DFT results

Task: estimate the OFR2 result for MgSc3Cu2 (P4/mmm, no. 123).
Answer: volume 19 Å³/atom

Task: estimate the B3LYP result for Sc8Si3C3 (C2, no. 5).
Answer: volume 18 Å³/atom

Q: What does DFT (LDA) give for BaPdSn (P63/mmc, no. 194)?
A: The volume is 29 Å³/atom.

Q: What does EAM (force field) give for CoNi3 (I4/mmm)?
A: The volume is 11 Å³/atom.

Task: estimate the DFT-PBEsol result for ZnCu2Cl4 (I-42m, no. 121) (at a pressure of 16 GPa).
Answer: volume 16 Å³/atom

Task: estimate the DFT-r2SCAN result for TaPt (R-3m, no. 166).
Answer: volume 16 Å³/atom

Q: What does TM give for Al3NPAs (P3m1)?
A: The volume is 17 Å³/atom.

Task: estimate the Stillinger-Weber (force field) result for Cd4HgSe5 (I-4m2).
Answer: volume 28 Å³/atom